Simulation summary

r²SCAN run on MgNiRh4In2 (P4/mmm) finished: mean Bader charge on magnesium atoms = 1.61 e, mean Bader charge on nickel atoms = 0.27 e, mean Bader charge on rhodium atoms = -0.77 e, mean Bader charge on indium atoms = 0.60 e
r²SCAN run on ZrMn₂GeC (Cmcm, No. 63) finished: magnitude of CQ(Mn) = 44.1 MHz, frequency of the uppermost Mn NQR line = 12.1 MHz, electric field gradient (EFG) Vzz at germanium nuclei = -7.92 ×10²¹ V/m², ηQ(Ge) = 0.84, magnitude of CQ(Ge) = 37.5 MHz, frequency of the uppermost Ge NQR line = 5.88 MHz
r²SCAN run on VNi₁₂Si₃ (P4/mmm, No. 123) finished: N_3d(EF) of V in states/(eV·V atom) = 0.85, N_3d(EF) of Ni in states/(eV·Ni atom) = 0.27, N_3p(EF) of Si in states/(eV·Si atom) = 0.17
r2SCAN+rVV10 run on KGdGeS₄ (P2₁, No. 4) finished: elastic stiffness constant C44 = 10.0 GPa, elastic stiffness constant C55 = 15.2 GPa, elastic stiffness constant C66 = 17.5 GPa, elastic stiffness constant C15 = -9.6 GPa, elastic stiffness constant C25 = 0.2 GPa, elastic stiffness constant C35 = 0.6 GPa